First-principles data

* Mg4W3TeO16 (P2): DFT (r2SCAN) cell volume per atom 11 Å3/atom